Simulation summary

When the band of the O-H stretch of hydrogen-bonded OH2 bonded to Ga (the 5th highest in wavenumber of 5 such; one mode per cell) on GaN(0001) with 0.75 ML OH and 0.25 ML H$_{2}$O on the top-layer Ga atoms (1.0 nm² surface cell) is calculated with GGA-PBEsol (remark: the slab has an unscreened polarization field), the wave number (harmonic) is 2475 1/cm. When the band of the scissor of SiH2 bonded to two Si (one mode per cell) at the reacting site after the step SiH2(g) → SiH2* (at the two atoms of one dimer (bare Si and bare Si)) on clean Si(001)-2×1 (2.4 nm² cell) is calculated with rev-vdW-DF2 (remark: the product may have lower forms), the wave number (harmonic) is 850 1/cm. When a H–C defect pair (H$_{\mathrm{i}}$–C$_{\mathrm{O}}$) in monoclinic gallia (charge -1, at a 3-fold site of O, Cs symmetry, local vibrational mode: the highest of 4, mainly a stretch of C-H) is calculated with PBEsol at r2SCAN's lattice, the wave number within the harmonic approximation is 3069 1/cm. When the band of the rock of NH2 bonded to Si (the higher in wavenumber of 2 such; one mode per cell) at the reacting site after the step N-H* + SiMe3(NMe2) → N-SiMe2(NMe2)* + CH4 on (0001)-oriented β-Si$_{3}$N$_{4}$ with 6.0 NH$_{2}$ and 6.0 NH surface species per nm² (1.5 nm² surface cell) is calculated with r2SCAN+rVV10 (remark: such values missed their lab check in r2SCAN+rVV10; the product may have lower forms), the wave number (harmonic) is 906 1/cm and the ω$_{harm}$ (D in place of H) is 724 1/cm. We ran HSE06 at r2SCAN's lattice on Y on Zr's site next to interstitial H in monoclinic ZrO2 in P21/c (charge 0, C1 symmetry, local vibrational mode: the highest of 2, mainly a stretch of O-H) and found that its wave number within the harmonic approximation is 3609 1/cm. We ran GGA-PBEsol on the band of the twist of NH2 bonded to Al and Hf (mixed with the bend of NH bonded to three Al; wag of NH2 bonded to Al and Hf; one mode per cell) at the reacting site after the step N-H* + HfCl4 → N-HfCl3* + HCl on AlN(10$\bar{1}$0) slab with a single H adsorbed on every top-layer N and a single NH$_{2}$ on every top-layer Al (0.9 nm² surface cell) (remark: the product may have lower forms) and found that its wave number (harmonic) is 830 1/cm. We ran r²SCAN on interstitial H (H$_{\mathrm{i}}$) in 2H-tungsten disulphide (2H polytype, at the measured lattice, charge +1, D3h symmetry, local vibrational mode: the highest of 3, 2-fold degenerate) and found that its wave number within the harmonic approximation is 1584 1/cm, its harmonic vibrational wavenumber (fewer displacements, as in the comparison of functionals) is 1590 1/cm and its harmonic wavenumber with deuterium substituted for the hydrogen atom of the defect is 1123 1/cm. When the band of the symmetric Si-Cl stretch of Cl bonded to Si (mixed with the motion of the slab's own bonds; skeletal bend at Si bonded to three Cl and O; one mode per cell) at the reacting site after the step O-H* + Si(nPr)Cl3 → O-SiCl3* + C3H8 on α-cristobalite SiO$_{2}$(101) with a single-silanol density of 4.9 nm⁻² (1.6 nm² surface cell) is calculated with GGA-PBEsol (remark: such values missed their lab check in r2SCAN+rVV10; the product may have lower forms; less sure, as it couples to atoms that were held), the wave number (harmonic) is 442 1/cm. We ran ωB97X-D3(BJ) on gaseous TaH2Cl⁺ (doublet, cation of: chlorodihydridotantalum) and found that its harmonic wavenumber of normal mode 1 of 6 in order of increasing frequency is 406 1/cm, its harmonic wavenumber of normal mode 2 of 6 in order of increasing frequency is 470 1/cm, its harmonic wavenumber of normal mode 3 of 6 in order of increasing frequency is 502 1/cm, its harmonic wavenumber of normal mode 4 of 6 in order of increasing frequency is 738 1/cm, its harmonic wavenumber of normal mode 5 of 6 in order of increasing frequency is 2019 1/cm and its harmonic wavenumber of normal mode 6 of 6 in order of increasing frequency is 2025 1/cm. We ran r2SCAN+rVV10 on a gain peak (mostly the antisymmetric deformation of CH3 bonded to N) in the infrared difference spectrum (after less before, reacting groups only, field normal to the surface, 20 cm-1 line width) of the step Hf(NMe2)4 → Hf(NMe2)3* + NMe2* on bare Ru(0001) (1.0 nm² cell) (remark: such values missed their lab check in r2SCAN+rVV10; the product may have lower forms) and found that its wave number (harmonic) is 1486 1/cm. We ran r²SCAN on a H–F defect pair (H$_{\mathrm{i}}$–F$_{\mathrm{O}}$) in monoclinic hafnium dioxide in P2$_{1}$/c (charge -2, at a 4-fold site of O, C1 symmetry, local vibrational mode: the highest of 3) and found that its wave number within the harmonic approximation is 1724 1/cm and its harmonic wavenumber with deuterium substituted for the hydrogen atom of the defect is 1226 1/cm. We ran PBEsol at r2SCAN's lattice on a H–Y defect pair (H$_{\mathrm{i}}$–Y$_{\mathrm{Hf}}$) in ordered Hf$_{0.5}$Zr$_{0.5}$O$_{2}$ in Pc (polar orthorhombic phase, Hf and Zr in alternate (001) planes, charge 0, C1 symmetry, local vibrational mode: the highest of 2, mainly a stretch of O-H) and found that its wave number within the harmonic approximation is 3373 1/cm. We ran r2SCAN+rVV10 on a gain peak (mostly the O-H stretch of weakly hydrogen-bonded OH bonded to three In; the lower in wavenumber of 2 such) in the infrared difference spectrum (after less before, reacting groups only, field normal to the surface, 20 cm-1 line width) of the step O-H* + HfCl4 → O-HfCl3* + HCl on hydroxylated (111) surface of bixbyite In$_{2}$O$_{3}$ with a bridging OH density of 3.4 nm⁻² (1.8 nm² surface cell) (remark: such values missed their lab check in r2SCAN+rVV10; the product may have lower forms) and found that its wave number (harmonic) is 3561 1/cm. When the band of the rock of CH3 bonded to C (mixed with the C-C stretch of CH3 bonded to C; one mode per cell) at the reacting site after the step EtSH → SEt* + H* (EtSH dissociates at a bond to H) on bare Co(0001) surface (0.8 nm² surface cell) is calculated with r2SCAN+rVV10 (remark: such values missed their lab check in r2SCAN+rVV10; the product may have lower forms), the wave number (harmonic) is 965 1/cm and the ω$_{harm}$ (D in place of H) is 747 1/cm. We ran PBEsol at r2SCAN's lattice on an O–Al defect pair (O$_{\mathrm{i}}$–Al$_{\mathrm{Ga}}$) in IGZO in P2/m (Ga and Zn ordered in rows, charge +2, C1 symmetry, local vibrational mode: the 3rd highest of 5, an asymmetric O-O-O stretch) (remark: its lab check passed, but had no case like this) and found that its wave number within the harmonic approximation is 719 1/cm. We ran rev-vdW-DF2 on the band of the rock of CH3 bonded to Si (mixed with the antisymmetric Si-C stretch of CH3 bonded to Si; the 2nd highest in wavenumber of 3 such; 2 modes per cell) at the reacting site after the step SiMe3(NMe2) → SiMe3* + NMe2* on bare α-Al$_{2}$O$_{3}$(0001) slab (1.4 nm² surface cell) (remark: such values missed their lab check in r2SCAN+rVV10; the product may have lower forms) and found that its intensity-weighted centroid of the harmonic frequencies is 766 1/cm. When the band of the bend of GeH bonded to three Ge (2 modes per cell) at the reacting site before the step Ge-H* + SiMe3(NMe2) → Ge-NMe2* + SiHMe3 on H/Ge(100)-(2×1) at 1 ML coverage (one H on each dimerized Ge) (1.3 nm² surface cell) is calculated with GGA-PBEsol, the intensity-weighted centroid of the harmonic frequencies is 527 1/cm. We ran rev-vdW-DF2 on the band of the Si-H stretch of SiH bonded to three C (one mode per cell) at the reacting site before the step SiH3(g) + H* → SiH4(g) (at a surface Si atom) on H-covered 4H-SiC(0001) (1.0 nm² surface cell) and found that its wave number (harmonic) is 2103 1/cm. We ran r2SCAN+rVV10 on the band of the symmetric Mo-O stretch of O bonded to three Mo (mixed with the motion of the slab's own bonds; 8 modes per cell) on Mo(110), with half a layer of O in threefold hollows (2×1) (1.1 nm² surface cell) (remark: such values missed their lab check in r2SCAN+rVV10) and found that its intensity-weighted centroid of the harmonic frequencies is 600 1/cm. When gaseous OsH2⁻ (quartet, anion of: osmium dihydride) is calculated with ωB97X-D3(BJ), the harmonic wavenumber of normal mode 1 of 4 in order of increasing frequency is 138 1/cm, the harmonic wavenumber of normal mode 2 of 4 in order of increasing frequency is 140 1/cm, the harmonic wavenumber of normal mode 3 of 4 in order of increasing frequency is 1515 1/cm and the harmonic wavenumber of normal mode 4 of 4 in order of increasing frequency is 1829 1/cm. When Al on Si's site next to interstitial H in HfSiO4 in I41/amd (charge 0, C1 symmetry, local vibrational mode: the 2nd highest of 4, a bend or wag of H across its bond to O) is calculated with HSE06 at r2SCAN's lattice (remark: may lie within the host's longitudinal optical band), the wave number within the harmonic approximation is 1181 1/cm. We ran ωB97X-D3(BJ) on gaseous NiF2 (name: nickel difluoride) and found that its harmonic wavenumber of normal mode 1 of 4 in order of increasing frequency is 126 1/cm, its harmonic wavenumber of normal mode 2 of 4 in order of increasing frequency is 130 1/cm, its harmonic wavenumber of normal mode 3 of 4 in order of increasing frequency is 607 1/cm and its harmonic wavenumber of normal mode 4 of 4 in order of increasing frequency is 798 1/cm.